Compound, System, Method, Remark, "lg(r_net / s⁻¹) per site, competing pathways excluded, T = 250 °C", "lg(r_net / s⁻¹) per site, competing pathways excluded, T = 400 °C", "lg(r_net / s⁻¹) per site, competing pathways excluded, T = 550 °C"
amorphous Al2O3 with 7.2 OH per 100 Å² of surface, "reaction O-H* + MoO2Cl2 → O-MoO2Cl* + HCl at a full inhibitor layer of pinacolborane (bound by HBpin + H* → BC6H12O2* + H2; 2.7 per nm²), less one molecule per cell,, 1.11 nm² cell, gas at 10 Pa", transition-state theory on r2SCAN+rVV10, not checked against measurements; one patch of a glass that a learned potential made; other bonds change too; the slab has a lower form; with estimated vibrations, 3.9, 3.1, 2.4